r2SCAN gives Mg5Pt3 (Cmmm) a density of states within about 0.2 eV of the Fermi level of 0.294 states/eV per atom.
r2SCAN gives the Au-Ag compound Au2Ag3 (No. 71) (+1.8% shear strain between [010] and [100]) a density of states within about 0.2 eV of the Fermi level of 0.236 states/eV per atom, an energy relative to the unstrained cell of 0.757 meV/atom and a shear stress of 0.745 GPa.